compound & symmetry & case & method & substitution energy [eV] \\
\hline
Ba2ZrSnO6 & P4/mmm & Sc substituting for Ba, 1 in 6 & PET-OMat-S (machine-learned potential) & 1.04 \\